Simulation summary

With r2SCAN+D3(BJ), we obtain for Zn substituting for As (site 3 of 4) in AsS2 [P21] (1 in 8) a net spin moment of the cell of 1 μB and a largest spin moment on one atom of 0.227 μB.
With WC, we obtain for a neutral Al monovacancy (site 4 of 4) in Ga₃Al₄P₆As [R3m] (42-atom simulation cell) (remark: doubtful: the moment doesn't fit the electron count, so bands are partly filled on this k-mesh) a net spin moment of the cell of 1.344 μB and a largest spin moment on one atom of 0.197 μB.
With r²SCAN, we obtain for Zn substituting for Ge (6-fold site) in CaGe2O5 [Pbam] (1 in 8) a net spin moment of the cell of 2 μB and a largest spin moment on one atom of 0.405 μB.
With HSE, we obtain for a neutral Te-on-Ni antisite in NiTeO2 [R-3m] (32-atom cell) (remark: doubtful) a net spin moment of the cell of 1.333 μB.
With vdW-DF, we obtain for a N atom occupying an O lattice site (site 4 of 4) in squaric acid (C₂HO₂) (on 1 of 16 sublattice sites) a net spin moment of the cell of 0.984 μB and a largest spin moment on one atom of 0.330 μB.
Calculations on a Ti atom occupying an Y lattice site (site 1 of 3) in Y₆NiI₁₀ [P-1] (on 1 of 12 sublattice sites) with r²SCAN yield a net spin moment of the cell of 1 μB and a largest spin moment on one atom of 1.104 μB.
Calculations on a Se atom occupying an As lattice site in CaMn₂As₂ [P-3m1] (on 1 of 12 sublattice sites) with DFT-LDA (remark: doubtful) yield a net spin moment of the cell of 0.040 μB and a largest spin moment on one atom of 4.267 μB.
Calculations on a Te atom occupying an I lattice site (next to 2 In, 3 Rb and 1 Tl) in Rb₂TlInI₄ [P2/m] (on 1 of 16 sublattice sites) with GGA-PBEsol yield a net spin moment of the cell of 1 μB and a largest spin moment on one atom of 0.223 μB.